When HfZr3GeSi in C2, no. 5 is calculated with r2SCAN, the average DOS within approximately ±0.4 eV of the Fermi level is 0.497 states/eV per atom, the Γ-point frequency of the computational cell's topmost phonon branch is 325.3 cm⁻¹ and the mixing energy relative to Hf4GeSi and Zr4GeSi in the I422 structure is 2.333 meV/atom.

We ran vdW-DF-cx on Ta2Nb4C3N3 in P3m1, no. 156 and found that its average DOS within approximately ±0.4 eV of the Fermi level is 0.388 states/eV per atom.

We ran r2SCAN+D4 on BaCaAu2Ag2 in C2/m, no. 12 and found that its average DOS within approximately ±0.4 eV of the Fermi level is 0.342 states/eV per atom.

We ran HSE06 on Ta5NbS6 in P-31m, no. 162 and found that its average DOS within approximately ±0.4 eV of the Fermi level is 0.465 states/eV per atom, its Γ-point frequency of the computational cell's topmost phonon branch is 388.9 cm⁻¹ and its mixing energy relative to NbS and TaS in the P63/mmc structure is -2.401 meV/atom.